Calculated properties

## SiCl2 adsorbed on Si-terminated C54-TiSi2(111)
rev-vdW-DF2 results
shortest adsorbate-to-substrate Si–Ti bond distance: 2.49 angstrom
shortest Si(adsorbate)–Si(surface) bond length: 2.55 angstrom
internal Cl-Si bond length of the adsorbate: 2.10 angstrom